Task: estimate the PET-OMAD-S (machine-learned potential) result for GaAl5PAs5 in P3m1, trigonal.
Answer: incompressibility 70 GPa

Q: What does DFT-HSE06 give for Ti3FeIrGa3 in P-6?
A: The incompressibility is 161 GPa.

Task: estimate the DFT-PBEsol result for Ba2SrPd6Sn3 in C2/m, monoclinic.
Answer: incompressibility 60 GPa

Q: What does MACE-MPA-0 (machine-learned potential) give for MgHfAu2Si2 in P-6m2, hexagonal?
A: The incompressibility is 107 GPa.

Task: estimate the MACE-MPA-0 (machine-learned potential) result for TiFe3CoAu in R3m, rhombohedral.
Answer: incompressibility 167 GPa

Q: What does DFT-PBEsol give for Li3CoO4 in Cmmm, orthorhombic (remark: not the ground state)?
A: The incompressibility is 109 GPa.

Q: What does PET-OMAD-S (machine-learned potential) give for Zn4Te3Se in Amm2, orthorhombic (remark: doubtful: the cell is unstable against strain in DFT)?
A: The incompressibility is 47 GPa.

Task: estimate the DFT-PBEsol result for CsAuZnSe2 in Cmme, orthorhombic.
Answer: incompressibility 23 GPa

Q: What does PET-OMat-S (machine-learned potential) give for CoNi8 in I4/mmm, tetragonal?
A: The incompressibility is 201 GPa.

Task: estimate the DFT-PBEsol result for Pd2CuAl4 in P4/mmm, tetragonal.
Answer: incompressibility 137 GPa

Q: What does HSE12s give for WCrN in P4/nmm, tetragonal?
A: The incompressibility is 374 GPa.

Q: What does DFT-PBEsol give for Be2Zn2Te3Se in C2?
A: The incompressibility is 59 GPa.